Simulation summary

formula & symmetry & case & method & static permittivity \\
\hline
Ga$_5$ScN$_6$ & P3m1, #156 & cell parameters taken from Ga$_5$AlN$_6$ & DFT-PBE & 10.7 \\